* O on B's site beside an adatom of H in free-standing monolayer h-BN: HSE06 (remark: the same atoms are lower as another defect; depends on the cell's size; not checked against measurements) formation energy when neutral (from O2 gas, H2 gas and α-B) 5.46 eV
* the gas-phase dissociative electron attachment e⁻ + (CF3)2CHOH → CF3CH(CF2)OH⁻ + F, parent molecule: hexafluoroisopropanol: CCSD(T)//ωB97X-D3(BJ) (remark: not checked against measurements) thermochemical threshold E<sub>th</sub>(0 K) 3.63 eV
* gas-phase reaction TeH(OH) → TeH + OH: a collision-limit estimate on CCSD(T)//PBE0-D3(BJ) (remark: not checked against measurements; spin-orbit coupling is treated only roughly) log₁₀ of the upper-bound high-pressure-limit rate coefficient in s⁻¹ at 200 °C -10.8, log₁₀ of the upper-bound high-pressure-limit rate coefficient in s⁻¹ at 300 °C -6.0, log₁₀ of the upper-bound high-pressure-limit rate coefficient in s⁻¹ at 400 °C -2.7
* amorphous GaZnO_x (Ga/Zn = 5/1), Ga atom (neighbours O at 1.81, 1.84, 1.86 and 1.87 Å; nearest metal Ga at 3.05 Å; 2.39 Å from the defect) at interstitial H (charge 0; as H on metal; nearest metals Ga at 2.0 Å, Ga at 2.4 Å, Ga at 2.9 Å, Ga at 3.0 Å and Ga at 3.0 Å): LAK on r2SCAN geometries (remark: a learned potential made the glass; the isotropic part lacks core polarization; this form is never the stable one in HSE06) isotropic ⁶⁹Ga hyperfine interaction A<sub>iso</sub> -39.4 MHz, principal hyperfine parameter A<sub>ii</sub>(⁶⁹Ga), smallest by absolute value -37.6 MHz, intermediate-magnitude ⁶⁹Ga A-tensor principal component -39.5 MHz, largest-magnitude principal component of the gallium-69 hyperfine interaction -41.2 MHz
* Cu (space group Fm-3m), B trapped at a vacancy, vacancies in equilibrium, under 1 bar each of B2H6 and H2, if no compound forms: r2SCAN+rVV10 on rescaled r2SCAN geometries (remark: not checked against measurements) log10 of the equilibrium concentration of dissolved B in atoms per host atom at 100 °C -13.8, log10 of the equilibrium concentration of dissolved B in atoms per host atom at 400 °C -4.5
* a single Cu adatom on W(110) with Ru in a quarter of its top layer: r2SCAN+rVV10 (remark: the added element's arrangement is assumed) distance to the closest Ru atom at the energetically most favorable site 2.46 angstrom, perpendicular height over the clean surface's highest atom, in the most favorable site 1.77 angstrom, Bader partial charge at the energetically preferred site -0.17 e, magnitude of the Hirshfeld atomic spin population N↑ − N↓ of the adatom at the minimum-energy site 0.00 Bohr magnetons
* Al (space group Fm-3m), B migration by the interstitial mechanism, path: the lowest for long-range travel: r²SCAN (remark: the same calculation in PBEsol missed its lab check) migration volume ΔV<sub>m</sub> = ∂E<sub>m</sub>/∂P 4.4 Å3, lowest slope of migration energy vs. tensile biaxial strain in the (111) plane among hop orientations -105 meV/%, dE_m/dε for in-plane biaxial strain, (111) plane (ε > 0 in tension, max. over orientations) 45 meV/%, smallest signed change in migration barrier per unit tensile strain over all orientations, uniaxial stress along [100] -47 meV/%, (∂E<sub>m</sub>/∂ε)_max over orientations, uniaxial stress along [100], tension positive 68 meV/%
* low-density a-InGaZnO<sub>4</sub> (ρ = 5.24 g/cm³), Ga atom (bonded to 4 O; 3.94 Å from the defect) at interstitial H (charge -1; as H on metal; nearest metals Ga at 1.5 Å, Ga at 2.8 Å, Zn at 3.0 Å, Ga at 3.1 Å and Zn at 3.7 Å): r²SCAN (remark: not checked against measurements; a learned potential made the glass; usually not the lowest form at this charge; without the cell's charged background, about 0.2 eV higher per unit of positive charge; with the core hole its sign may differ) initial-state gallium 1s core-electron binding energy minus its mean value in the film without defects -0.01 eV, ΔE<sub>B</sub>(Ga 1s, initial state) with respect to the same site in the defect-free cell -0.05 eV